Calculated properties

Formula & Symmetry & Theory & Density of states within about 0.4 eV of the Fermi level [states/eV per atom] \\
\hline
Sc$_2$NO & No. 15 & PBEsol & 0.256 \\